Within MACE-MPA-0 (machine-learned potential), the neutral O vacancy in Hf6O (P-31m) (Hf-rich limit, 28-atom supercell) is found to have a formation enthalpy of 0.16 eV.

The (001) surface of FeCo2 (C2/m) (7.9 Å thick) was studied in WC, where its N(E) within ~0.2 eV of EF equals 1.077 states/eV per atom, its spin polarization ratio near the Fermi energy equals -64.62 % and its largest atomic spin magnetic moment equals 2.540 μB.

The neutral As self-interstitial in neptunium diarsenide (NpAs2) (P4/nmm) (Np-rich limit, 24-atom supercell) was studied in MACE-MPA-0 (machine-learned potential), where its formation enthalpy equals 2.95 eV.

A freestanding sheet of Ti2ZrMoSe8 was studied in DFT-LDA, where its N(E) within ~0.4 eV of EF equals 0.499 states/eV per atom, its spin polarization ratio near the Fermi energy equals 10.94 % and its largest atomic spin magnetic moment equals 1.012 μB.